With SevenNet-0 (machine-learned potential), we obtain for Pd$_2$ZrLaSb$_2$ (P$\bar{3}$m1, No. 164) a formation enthalpy of -1.0 eV atom⁻¹.

With TPSS, we obtain for Cd3Hg2Te5 (R3m) (remark: doubtful: it includes the strain energy of another functional's geometry) a formation enthalpy of -0.3 eV atom⁻¹.

Calculations on Sr2CaMgO4 (I-4m2) with SG4 (remark: doubtful: the cell and its end members may not have kept one structure) yield an enthalpy of mixing ΔH$_{mix}$ from the I41/amd end members SrCaO$_2$ and SrMgO$_2$ of 25.18 meV atom⁻¹.

With PBE0, we obtain for CaBaLi$_2$As$_2$ (P$\bar{3}$m1, No. 164) a calculated minimum direct energy gap of 2.290 eV.

With PET-OMat-S (machine-learned potential), we obtain for Zr5Co (P4/mmm) (remark: without LO-TO splitting) a top zone-centre optical mode of 190 cm⁻¹.

With r²SCAN, we obtain for Ti3NbRu4 (Pmmm) an a-axis length of 3.091 Å, a b of 4.374 Å, a length of lattice vector c of 8.734 Å, a ρ$_{calc}$ of 9.010 g/cm3 and an avg. NN distance r$_{NN}$ of 2.655 Å.

With rSCAN, we obtain for PbBa$_4$Te$_5$ (I4/mmm, No. 139) a calculated E$_{gap}$ of 1.6 eV.

Calculations on Ga$_3$Hf$_4$Si$_5$ (Cm, No. 8) with r²SCAN (remark: without LO-TO splitting) yield a top zone-centre optical mode of 382 cm⁻¹.

Calculations on MgV$_2$O$_6$ (magnesium metavanadate) (C2/m, No. 12) (at 16 gigapascals) with HSE yield a calculated minimum direct energy gap of 3.941 eV.

Calculations on hexagonal tungsten disilicide (P6$_2$22, No. 180) (+1.6% [11$\bar{2}$0] uniaxial strain) with SCAN yield a calculated E$_{gap}$ of 0.2 eV. As measured, WSi2 (hexagonal, P6222) has a band gap of 0.4 eV (film, from temperature dependence of resistivity, resistivity versus temperature).

Calculations on Sr$_3$BaTe$_4$ (P4/mmm, No. 123) with r2SCAN+D4 yield a calculated minimum direct energy gap of 2.026 eV.

With HSE, we obtain for PdNiPt$_4$Fe$_6$ (I4/mmm, No. 139) a formation enthalpy of -0.4 eV atom⁻¹.

With GGA-PBEsol, we obtain for InAuPd$_4$ (C2/m, No. 12) (at 6 gigapascals) a softest optical mode frequency at q = 0 (negative if unstable) of 106.0 cm⁻¹.

With r2SCAN+D3(BJ), we obtain for Cd$_2$Na$_3$Cl$_7$ (I4/mmm, No. 139) an atomic volume of 26 A^3/atom.

Calculations on Ga$_5$N$_4$P (R3m, No. 160) with HSE yield a N(E) within ~0.2 eV of E$_F$ of 0.038 states/eV per atom.

Calculations on Sn$_2$HgMgAs$_4$ (I$\bar{4}$, No. 82) with vdW-DF3-opt2 yield an enthalpy of mixing ΔH$_{mix}$ from the I$\bar{4}$2d end members HgSnAs$_2$ and MgSnAs$_2$ of 2.531 meV atom⁻¹.